Computed values

With LAK on r2SCAN geometries, we obtain for an O atom (bonded to 4 In; 3.11 Å from the defect) at an O vacancy holding two H (charge 0; as two H on metals; the missing O was bonded to 3 In; nearest metals In at 2.2 Å, In at 2.3 Å, In at 2.4 Å, In at 3.2 Å and In at 3.2 Å) in amorphous In2O3 (remark: such values missed their lab check; a learned potential made the glass) a quadrupole coupling C_Q of ¹⁷O of 2.24 MHz. Calculations on an O atom (bonded to 1 In, 1 Ga and 1 Zn; 2.66 Å from the defect) at an O vacancy (charge +2; the missing O was bonded to 2 Ga and 1 Zn; nearest metals Zn at 2.0 Å, Ga at 2.4 Å, Ga at 3.0 Å, Zn at 3.5 Å and In at 3.6 Å) in amorphous In-Ga-Zn oxide (In:Ga:Zn = 1:4:1) with LAK on r2SCAN geometries (remark: such values missed their lab check; a learned potential made the glass) yield a quadrupole coupling C_Q of ¹⁷O of 4.19 MHz. With LAK on r2SCAN geometries, we obtain for an O atom (bonded to 1 In and 3 Ga; 2.77 Å from the defect) at interstitial H (charge -1; as H on metal; nearest metals Ga at 1.6 Å, In at 2.1 Å, Ga at 2.8 Å, Ga at 2.8 Å and Ga at 2.8 Å) in amorphous In-Ga-O with In:Ga = 1:2 (remark: such values missed their lab check; a learned potential made the glass; usually not the lowest form at this charge) a quadrupole coupling C_Q of ¹⁷O of -1.93 MHz. With HSE06 on r2SCAN geometries, we obtain for an O atom (bonded to 2 Ga and 2 Zn; 3.55 Å from the defect) at an O vacancy (charge 0; the missing O was bonded to 4 Zn; nearest metals Zn at 1.4 Å, Zn at 1.4 Å, Zn at 1.7 Å, Zn at 3.1 Å and Zn at 3.4 Å) in amorphous Ga-Zn oxide (Ga:Zn = 1:2) (remark: such values missed their lab check; a learned potential made the glass) a quadrupole coupling C_Q of ¹⁷O of -3.76 MHz. Calculations on an O atom (bonded to 3 Ga; 2.60 Å from the defect) at an O vacancy holding two H (charge 0; as two H on metals; the missing O was bonded to 3 Ga; nearest metals Ga at 1.9 Å, Ga at 2.2 Å, Ga at 2.6 Å, Ga at 2.7 Å and Ga at 2.9 Å) in amorphous form of Ga$_2$O$_3$ with LAK on r2SCAN geometries (remark: such values missed their lab check; a learned potential made the glass) yield a quadrupole coupling C_Q of ¹⁷O of 5.65 MHz. With DFT (r2SCAN), we obtain for an O atom (bonded to 2 In and 1 Ga; 3.78 Å from the defect) at an O vacancy (charge 0; the missing O was bonded to 2 In and 2 Ga; nearest metals In at 1.8 Å, Ga at 1.8 Å, In at 2.1 Å, Ga at 2.3 Å and Ga at 3.7 Å) in amorphous In-Ga-O with In:Ga = 2:1 (remark: such values missed their lab check; a learned potential made the glass) a quadrupole coupling C_Q of ¹⁷O of 4.07 MHz and a field-gradient asymmetry η of 0.47. With LAK on r2SCAN geometries, we obtain for an O atom (bonded to 4 Zn; 3.06 Å from the defect) at an O vacancy holding one H (charge +1; as H on metal; the missing O was bonded to 1 Ga and 3 Zn; nearest metals Zn at 1.8 Å, Zn at 2.0 Å, Zn at 2.3 Å, Ga at 2.9 Å and Zn at 3.4 Å) in In-Ga-Zn oxide (amorphous, 2:1:3 metal atomic ratio) (remark: such values missed their lab check; a learned potential made the glass) a quadrupole coupling C_Q of ¹⁷O of -2.66 MHz. With HSE06 on r2SCAN geometries, we obtain for an O atom (bonded to 4 Zn; 3.61 Å from the defect) at an O vacancy (charge 0; the missing O was bonded to 4 Zn; nearest metals Zn at 1.7 Å, Zn at 1.8 Å, Zn at 1.9 Å, Zn at 2.1 Å and Zn at 3.2 Å) in amorphous In-Zn-O with In:Zn = 1:5 (remark: such values missed their lab check; a learned potential made the glass; it may ionize in a larger cell) a quadrupole coupling C_Q of ¹⁷O of 2.60 MHz. Calculations on an O atom (bonded to 3 Ga; 2.19 Å from the defect) at an O vacancy (charge +2; the missing O was bonded to 2 Ga and 1 Zn; nearest metals Zn at 2.2 Å, Ga at 2.4 Å, Ga at 2.9 Å, Zn at 3.3 Å and Ga at 3.3 Å) in amorphous Ga-Zn-O with Ga:Zn = 5:1 with HSE06 on r2SCAN geometries (remark: such values missed their lab check; a learned potential made the glass; includes a lasting rearrangement of the glass) yield a quadrupole coupling C_Q of ¹⁷O of 4.23 MHz. Calculations on an O atom (bonded to 1 In and 2 Ga; 2.20 Å from the defect) at interstitial H (charge -1; as a hydroxyl; nearest metals Ga at 2.3 Å, Ga at 2.6 Å, Zn at 2.6 Å, Ga at 2.7 Å and In at 2.9 Å) in In-Ga-Zn oxide (amorphous, 3:2:1 metal atomic ratio) with HSE06 on r2SCAN geometries (remark: such values missed their lab check; a learned potential made the glass; it may ionize in a larger cell; metals trap two of the electrons, and in HSE06 such forms are almost never as stable as charge +1) yield a quadrupole coupling C_Q of ¹⁷O of 3.64 MHz. With HSE06 on r2SCAN geometries, we obtain for an O atom (bonded to 3 Ga; 3.05 Å from the defect) at an O vacancy holding one H (charge -1; as H on metal; the missing O was bonded to 3 Ga; nearest metals Ga at 1.8 Å, Ga at 1.8 Å, Ga at 2.0 Å, Ga at 3.3 Å and Ga at 3.6 Å) in amorphous In-Ga-O with In:Ga = 1:5 (remark: such values missed their lab check; a learned potential made the glass; metals trap two of the electrons, and in HSE06 such forms are almost never as stable as charge +1) a quadrupole coupling C_Q of ¹⁷O of 6.94 MHz. Calculations on an O atom (bonded to 2 In, 1 Ga and 1 Zn at 1.99 to 2.29 Å) in In-Ga-Zn oxide (amorphous, 1:2:1 metal atomic ratio) (defect-free, melt-quenched sample 7) with LAK on r2SCAN geometries (remark: such values missed their lab check; a learned potential made the glass) yield a quadrupole coupling C_Q of ¹⁷O of -2.63 MHz. With LAK on r2SCAN geometries, we obtain for an O atom (bonded to 1 In, 1 Ga and 2 Zn; 2.64 Å from the defect) at an O vacancy holding one H (charge -1; as H on metal; the missing O was bonded to 2 In, 1 Ga and 1 Zn; nearest metals In at 1.7 Å, Ga at 2.0 Å, In at 2.4 Å, Zn at 2.7 Å and Zn at 3.4 Å) in low-density amorphous structure of InGaZnO$_4$ at 4.75 grams per cubic centimetre (remark: such values missed their lab check; a learned potential made the glass; it may ionize in a larger cell; metals trap two of the electrons, and in HSE06 such forms are almost never as stable as charge +1) a quadrupole coupling C_Q of ¹⁷O of -2.60 MHz. Calculations on an O atom (bonded to 1 In and 2 Ga; 2.59 Å from the defect) at interstitial H (charge -1; as H on metal; nearest metals In at 1.7 Å, In at 3.0 Å, Ga at 3.1 Å, Ga at 3.3 Å and Ga at 3.6 Å) in In-Ga-Zn oxide (amorphous, 2:3:1 metal atomic ratio) with DFT (r2SCAN) (remark: such values missed their lab check; a learned potential made the glass; usually not the lowest form at this charge) yield a quadrupole coupling C_Q of ¹⁷O of 5.78 MHz and a field-gradient asymmetry η of 0.45. Calculations on an O atom (bonded to 2 In and 2 Ga at 2.00 to 2.16 Å) in amorphous In-Ga oxide (In:Ga = 3:1) (defect-free, quenched sample 6) with LAK on r2SCAN geometries (remark: such values missed their lab check; a learned potential made the glass) yield a quadrupole coupling C_Q of ¹⁷O of -1.51 MHz. Calculations on an O atom (bonded to 2 Ga and 1 Zn; 2.62 Å from the defect) at interstitial H (charge -1; as a hydroxyl; nearest metals Ga at 2.5 Å, Ga at 2.6 Å, Zn at 2.6 Å, Zn at 2.9 Å and Zn at 3.4 Å) in amorphous Ga-Zn-O with Ga:Zn = 1:1 with LAK on r2SCAN geometries (remark: such values missed their lab check; a learned potential made the glass; metals trap two of the electrons; includes a lasting rearrangement of the glass) yield a quadrupole coupling C_Q of ¹⁷O of 5.52 MHz. With DFT (r2SCAN), we obtain for an O atom (bonded to 3 In; 3.42 Å from the defect) at an O vacancy holding two H (charge 0; as two H on metals; the missing O was bonded to 3 In; nearest metals In at 1.8 Å, In at 2.2 Å, In at 2.3 Å, In at 3.1 Å and In at 3.3 Å) in amorphous In-Zn-O with In:Zn = 5:1 (remark: such values missed their lab check; a learned potential made the glass; includes a lasting rearrangement of the glass) a quadrupole coupling C_Q of ¹⁷O of 5.00 MHz and a field-gradient asymmetry η of 0.38. With DFT (r2SCAN), we obtain for an O atom (bonded to 2 Ga and 1 Zn; 3.52 Å from the defect) at interstitial H (charge +1; as a hydroxyl; nearest metals Ga at 2.3 Å, Ga at 2.4 Å, Ga at 2.6 Å, Zn at 2.6 Å and Zn at 3.0 Å) in amorphous Ga-Zn-O with Ga:Zn = 2:1 (remark: such values missed their lab check; a learned potential made the glass) a quadrupole coupling C_Q of ¹⁷O of 6.01 MHz and a field-gradient asymmetry η of 0.31. Calculations on an O atom (bonded to 1 Ga and 2 Zn; 3.85 Å from the defect) at an O vacancy with one H 4.2 Å away (charge -1; as H on metal; the missing O was bonded to 1 Ga and 3 Zn; the metals nearest to the vacant site are Zn at 1.4 Å, Zn at 1.4 Å, Zn at 1.6 Å, Zn at 3.4 Å and Zn at 3.4 Å) in In-Ga-Zn oxide (amorphous, 1:3:6 metal atomic ratio) with HSE06 on r2SCAN geometries (remark: such values missed their lab check; a learned potential made the glass; metals trap two of the electrons, and in HSE06 such forms are almost never as stable as charge +1) yield a quadrupole coupling C_Q of ¹⁷O of 5.75 MHz. Calculations on an O atom (bonded to 3 In and 1 Zn; 3.85 Å from the defect) at interstitial H (charge -1; as a hydroxyl; nearest metals Zn at 2.5 Å, In at 2.6 Å, In at 2.8 Å, In at 2.9 Å and In at 3.3 Å) in In-Ga-Zn oxide (amorphous, 10:1:1 metal atomic ratio) with HSE06 on r2SCAN geometries (remark: such values missed their lab check; a learned potential made the glass; it may ionize in a larger cell; metals trap two of the electrons, and in HSE06 such forms are almost never as stable as charge +1) yield a quadrupole coupling C_Q of ¹⁷O of 4.45 MHz.